Simulation summary

When the O atom (of those within 4 Å) whose 1s level changes most at an O vacancy holding one H (charge -1; with two electrons trapped on metals) in amorphous In-Ga-Zn-O (In:Ga:Zn = 1:1:2) is calculated with LAK ΔSCF on r2SCAN geometries (remark: not checked against measurements; a learned potential made the glass; without the cell's charged background, about 0.2 eV higher per unit of positive charge; most sites may ionize in a larger cell; most sites include a lasting rearrangement of the glass; most sites are probably less stable than at charge +1), the average O 1s chemical shift from the mean oxygen binding energy in the defect-free film (13 sites) is -0.24 eV, the O 1s core-level binding energy shift relative to the O average in the defect-free film (minimum over 13 sites) is -1.41 eV and the ΔBE(O 1s) relative to the O mean in the defect-free film (max of 13 sites) is 0.68 eV.

We ran r2SCAN-D4//ωB97X-D3(BJ) on the gas-phase reaction e + CoH₂F → CoHF + H⁺ + 2e (remark: not checked against measurements; a ground state's spin is unsure; a species has a lower, rearranged form) and found that its 0 K thermochemical limit for the reaction is 14.70 eV.

When the reaction OH* + EtOH → OEt* + H2O (EtOH = ethanol) on β-Si₃N₄(0001) surface terminated with 6.0 OH nm⁻² and 6.0 NH nm⁻² (1.50 nm² cell) is calculated with r2SCAN+rVV10 (remark: the slab has a lower form), the dTS(H–O) of the bond formed in the reaction is 1.24 Å, the dTS(Si–O) of the bond formed in the reaction is 1.95 Å, the dTS(O–H) of the bond cleaved in the reaction is 1.15 Å, the dTS(Si–O) of the bond cleaved in the reaction is 1.91 Å, the lower bound for the imaginary normal-mode frequency of the first-order saddle point is 712 1/cm and the zero-point energy correction to the transition-state energy relative to the separated reactants is -0.05 eV.

When vanadium replacing Zr in monoclinic ZrO₂ [P2₁/c] is calculated with DD-RSH-CAM (remark: this method missed its lab check), the highest stable charge state is 1 e and the lowest stable charge state q is -2 e.

When Pd5HgSe [P4/mmm] (r2SCAN structure) is calculated with PBEsol + Boltzmann transport with a constant relaxation time (remark: the same calculation in r2SCAN missed its lab check on Hall coefficients for a constant mean free path; a component's sign depends on the scattering that is assumed), the low-field ordinary Hall constant at 295 K for a field applied along the a direction (positive if hole-like) is 5.70 ×10⁻¹⁰ m³/C, the ordinary Hall coefficient R0 in the low-field limit (T = 295 K, H ∥ c, negative for electrons) is 1.11 ×10⁻¹⁰ m³/C and the 295 K ordinary Hall coeff. (low field, avg. over directions, − for electrons, + for holes) is 4.17 ×10⁻¹⁰ m³/C.

We ran r2SCAN with semicore states on an O atom (bonded to 1 In, 1 Ga and 2 Zn at 1.83 to 2.61 Å) in amorphous InGaZnO4 (defect-free, quenched sample 7) (remark: such values missed their lab check; a learned potential made the glass) and found that its ¹⁷O C_Q is -3.69 MHz.

When the etch step F2(g) → F (near the surface, with no covalent bond to it) + F (on the site's own Si), with none of the surface's bonds parted, where F isn't free, but shares its unpaired electron with O, 2.1 Å away (the first reaction of F2 near the Si-O back bond of (*O)3SiF) on OH-covered SiO₂ (101) surface (α-cristobalite model) with 4.9 (Si-O)3Si-OH groups per nm² (1.63 nm² cell) is calculated with rev-vdW-DF2//r2SCAN+rVV10 (remark: not checked against measurements; its electronic state is in doubt), the reaction energy ΔEr from the isolated reactants to the product is 0.52 eV.

We ran HSE06 on an O vacancy occupied by a single H atom in amorphous In-Ga-Zn-O (In:Ga:Zn = 4:2:3) (mean over sites, Fermi level at the conduction band minimum, against ½O2 and ½H2) (remark: a learned potential made the glass; not checked against measurements) and found that its defect formation energy E^f[X^q] for q = +1 is 3.02 eV.

When Zr₅Sn₃S [P6₃/mcm] (r2SCAN structure) is calculated with LAK + Boltzmann transport with a constant relaxation time (remark: the same calculation in r2SCAN missed its lab check on Hall coefficients for a constant mean free path; a component's sign depends on the scattering that is assumed; so anisotropic that a polycrystal's value can lie far from the mean), the low-field ordinary Hall constant at 295 K for a field applied along the a direction (positive if hole-like) is 6.70 ×10⁻¹⁰ m³/C, the ordinary Hall coefficient R0 in the low-field limit (T = 295 K, H ∥ c, negative for electrons) is 0.911 ×10⁻¹⁰ m³/C and the 295 K ordinary Hall coeff. (low field, avg. over directions, − for electrons, + for holes) is 4.77 ×10⁻¹⁰ m³/C.

When the recoil ejection of CH from the surface of diamond(111), with one H on each top C atom (kick along the outward normal to the group CH as a whole, which has 3 C-C bonds to the surface and whose C lies 1.10 Å below the highest atom, 0.88 nm² cell at 0 K) is calculated with PBEsol on r2SCAN geometries (remark: the same calculation in r2SCAN missed its lab check on differences between elements' cohesive energies), the energy to remove a neutral CH fragment to infinity without any relaxation is 12.44 eV.

When the gas-phase reaction Sb(SiMe3)3 + H2O → Sb(SiMe3)2(OH) + SiHMe3 is calculated with transition-state theory on PBE0-D3(BJ) (remark: not checked against measurements; the barrier from the reactants' complex may be much higher), the log10 of the reaction frequency per molecule (s⁻¹) in 100 Pa of co-reactant at 200 °C is -21.2, the log10 of the reaction frequency per molecule (s⁻¹) in 100 Pa of co-reactant at 300 °C is -16.9 and the log10 of the reaction frequency per molecule (s⁻¹) in 100 Pa of co-reactant at 400 °C is -14.0.

We ran r2SCAN on C at the Σ3 (112)[1-10] symmetric tilt grain boundary in fcc Cu (most stable interstitial site, one solute atom per 0.63 nm²) (remark: this method missed its lab check) and found that its impurity segregation energy, bulk Cu interstitial site as zero (negative = exothermic segregation) is -0.57 eV.

When dissociation of adsorbed CHCHC into CCHC* and H* on Al-terminated Al₃Ti(110) is calculated with harmonic transition-state theory on rev-vdW-DF2 (remark: this method missed its lab check on barriers), the log₁₀ of the forward rate constant kf (s⁻¹) at 200 °C is 3.6, the log₁₀ of the forward rate constant kf (s⁻¹) at 300 °C is 5.3, the log₁₀ of the forward rate constant kf (s⁻¹) at 400 °C is 6.5 and the log10 of the backward rate constant in site⁻¹ s⁻¹ at 300 °C and unit coverages is 6.4.

When an In atom (bonded to 5 O; to 6 O without the defect; 2.69 Å from the defect) at an O vacancy holding two H (charge +2; as one H on metal and a hydroxyl; the missing O was bonded to 2 In and 2 Ga; nearest metals Ga at 2.0 Å, In at 2.2 Å, Ga at 2.2 Å, In at 2.7 Å and Ga at 3.4 Å) in amorphous In-Ga oxide (In:Ga = 3:1) is calculated with LAK on r2SCAN geometries (remark: such values missed their lab check, which had only other elements; a learned potential made the glass; the sign means little, as η is near 1), the ¹¹⁵In nuclear quadrupole coupling constant (C_Q) is 254 MHz.

We ran rev-vdW-DF2 on SiHN(CH₃)₂(ads) → N(CH₃)₂(ads) + SiH(ads) on mixed-terminated (Ni/Si) NiSi(111) and found that its d(N–Si) at the transition state for the bond being cleaved is 2.64 Å, its magnitude of the TS imaginary frequency with the slab atoms held fixed is 19 1/cm, its net adsorbate charge at the transition state from Bader analysis is -0.58 e and its zero-point energy contribution to the forward activation barrier is -0.04 eV.

We ran r2SCAN+rVV10 on P21/c ZrO₂ co-doped with 6.25% Y and 6.25% Gd on the cation sublattice, charge-compensated by vacancies on 3.12% of O sites (stress-free, one quasi-random Zr28Y2Gd2O62 cell) and found that its average Bader charge of Y is 2.24 e, its average Bader charge of Zr is 2.67 e, its average Bader charge of Gd is 2.20 e and its average Bader charge of O is -1.35 e.

We ran r2SCAN on a Va_B-Va_N pair in c-BN (in its lowest form at each charge) (remark: not checked against measurements) and found that its defect relaxation volume in charge state -2 at EF = E_VBM is -0.2 Å^3, its relaxation volume of the defect with charge -2, electron chemical potential at the CBM is -1.2 Å^3, its change in formation energy per unit tensile biaxial strain in the (001) plane for charge state -2 with the Fermi level at the valence band maximum is 6 meV/%, its rate of change of the formation energy with uniaxial-stress tensile strain along [110], q = -2, Fermi energy at the valence band edge, lowest value over orientations is 2 meV/% and its maximum strain derivative of the defect formation energy over orientations, uniaxial tension along [110], charge state -2, Fermi level at the VBM is 5 meV/%.

When gaseous SnCl2(SMe2) (name: dichloro(dimethyl sulfide)tin) is calculated with ωB97M-V//ωB97X-D3(BJ), the Cl 3p character of the orbital vacated on vertical ionization is 30 %, the Sn 5s character of the orbital vacated on vertical ionization is 29 %, the Sn 5p character of the orbital vacated on vertical ionization is 22 %, the S 3p character of the orbital vacated on vertical ionization is 14 % and the √⟨r²⟩ of the orbital emptied upon vertical ionization is 2.2 Å.

We ran rev-vdW-DF2 on NH₃ adlayer/TiSi(210) (Si-terminated, b < c < a) (0.97 nm² cell) and found that its work function at a coverage of 1.0 per nm² is 3.73 eV, its mean Bader partial charge summed over each adsorbate, at 1.0 adsorbates per square nanometer is 0.05 e, its work function at a coverage of 2.1 per nm² is 3.06 eV, its mean Bader partial charge summed over each adsorbate, at 2.1 adsorbates per square nanometer is 0.02 e, its work function at a coverage of 3.1 per nm² is 2.55 eV and its mean Bader partial charge summed over each adsorbate, at 3.1 adsorbates per square nanometer is 0.00 e.

We ran rev-vdW-DF2 on P in place of one N atom 2.1 Å below the TiN(100) surface (remark: this method missed its lab check on pure metals) and found that its substitution energy (P taken from gaseous PH3 minus 3/2 H2, N returned to gaseous NH3 minus 3/2 H2) is 3.37 eV and its segregation energy relative to the equivalent site 4.3 Å below the surface (negative if this site is favored) is -0.08 eV.

We ran ωB97M-V//ωB97X-D3(BJ) on the gas-phase reaction e + CFClBrI → CFClBr + I⁺ + 2e and found that its 0 K thermochemical limit for the reaction is 12.14 eV.

When subsurface interstitial N under the Al-terminated Al3Ta(110) surface (1.4 N atoms/nm², most stable site up to 2.15 Å deep) is calculated with rev-vdW-DF2 (remark: this method missed its lab check on pure metals), the ΔE_abs for NH₃(g) → N(abs) + 3/2 H₂(g) (negative if exothermic) is 0.90 eV and the E_rel with respect to N_ads is 0.94 eV.

We ran ωB97M-V/SMD//B3LYP-D4 on the scission of the Si-N bond of Si(NHSiH₃)₂F-NHSiH₃ (a Si3N4 model cluster) by OH⁻ in aqueous solution (3 further explicit waters, etchant at 1 mol/L, associative path) (remark: this method missed its lab check) and found that its ΔEel(separated reactants → product complex) is -101.9 kJ/mol.

We ran PBE0-D3(BJ)//ωB97X-D3(BJ) on the gas-phase dissociative electron attachment e⁻ + HfCl4(PMe3) → HfCl3(PMe3) + Cl⁻ (remark: not checked against measurements) and found that its 0 K thermochemical limit for the reaction is 1.50 eV.

We ran PBEsol ΔSCF on r2SCAN+rVV10 geometries on a C atom (bonded to O and Cr; one of 4 alike) of intact adsorbed Cr(CO)6 on clean NiAl(110) (coverage 1.08 per nm²) (remark: its lab check passed, but had no case like this; at best metastable, as a reacted form is lower) and found that its binding energy of the C 1s photoemission line (zero at the Fermi level, calibrated using one measured line) is 286.33 eV.

When the gas-phase ion-pair formation e⁻ + BMe2(OAc) → BMe(OAc)⁺ + CH3⁻ + e⁻ is calculated with CCSD(T)//ωB97X-D3(BJ) (remark: not checked against measurements), the 0 K thermochemical limit for the reaction is 10.00 eV.

When the reaction Mo(CO)₆* + O* → Mo(CO)₅* + CO₂* on Mo(110) precovered with 9.1 O per nm² (1.75 nm² cell) is calculated with optB88-vdW//rev-vdW-DF2 (remark: the same calculation in rev-vdW-DF2 missed its lab check on clean surfaces' barriers; the barrier may be too high, as the path starts above the reactants' lowest state; the saddle has no imaginary mode on a rigid slab; the clean surface's cell may differ in width), the ΔEa,app (covered − clean), with gas-phase reference states is 2.59 eV.

We ran LAK on r2SCAN geometries on 3C-SiC (F-43m) with Te on 3.12% of the C sites (1.5×10²¹ cm⁻³) (periodic array of neutral dopants, at the undoped r2SCAN lattice, no spin-orbit coupling) (remark: not checked against measurements) and found that its host-core-aligned shift of the valence band maximum (VBM) with doping is 0.074 eV, its spectral weight retained by the valence band edge is 86 %, its percentage contribution of tellurium to the valence band maximum (VBM) is 12 %, its host-core-aligned shift of the conduction band minimum (CBM) with doping is -0.299 eV, its fraction of spectral weight preserved at the conduction band edge is 97 % and its Te-projected weight of the conduction-band edge is 4.4 %.

When AlCl₃ adsorbed on germanium (100)-(2×1) terminated with one H per dimer atom (coverage 0.78 per nm², intact) is calculated with r2SCAN+rVV10 (remark: not checked against measurements), the adsorption energy relative to ½ Al₂Cl₆ is -0.15 eV.

When Ge_N in wurtzite AlN (charge +1, spin 1, about Cs symmetry, nucleus: Al with 4 N at 1.86 to 2.28 Å and 1 Ge at 2.42 Å, 2.42 Å from the atom with the most spin) is calculated with DD-PBE0 on HSE06 geometries (remark: the isotropic part lacks core polarization), the isotropic ²⁷Al HFCC is -5.50 MHz and the ²⁷Al anisotropic hyperfine constant b (A∥ = a + 2b) is 6.81 MHz.

When an intermediate of the gas-phase ligand exchange TaF5 + Al(CH3)3 → Ta(CH3)F4 + Al(CH3)2F (singlet, with both the old and the new bonds) is calculated with ωB97M-V//ωB97X-D3(BJ) (remark: not checked against measurements), the enthalpy change from the free reactants at 298 K is -112.6 kJ/mol.

When polar orthorhombic (Pca21) HfO2 with La on 3.12% of the cation sites, Sc on 3.12% of the cation sites and compensating vacancies on 1.56% of the O sites (stress-free, one quasi-random Hf30LaScO63 cell, uniform polarization reversal with oxygen crossing the cation planes, through Pbcm) is calculated with r2SCAN (remark: the same calculation in r2SCAN+rVV10 missed its lab check; real films switch at far lower fields), the intrinsic Ec from the steepest slope of the path (forward) is 18.6 MV/cm and the ideal coercive field from the steepest point of the switching energy profile, backward is 18.3 MV/cm.